Simulation summary

Within rev-vdW-DF2, an isolated sheet of MoSSe (Cm) (2-layer slab) (remark: doubtful) is found to have an electron affinity χ of 4.1 eV.